DFT results

Hf2ZrS6, two-dimensional crystal; SCAN; harmonic mean of the directional hole effective masses 0.263 mₑ
KLaZr2O6 [I-42m], -3.6% biaxial strain in the (001) plane, other dimensions held; LAK; harmonic mean of the directional hole effective masses 1.288 mₑ
monoclinic BaSrSb4O12 [P2/m]; DFT (r2SCAN); calculated smallest valence-to-conduction band gap at the same k-point 3.691 eV
Heusler Rh2CuSn [Fm-3m], +1.2% biaxial strain in the (001) plane; DFT (PBE); ρ_calc 10.64 g cm⁻³; average nearest-neighbour interatomic distance 2.700 Å; smallest first-neighbour distance of rhodium 2.700 Å; maximum distance from Rh to its first-shell neighbors 2.700 Å; out-of-plane strain normal to (001) -1.584 %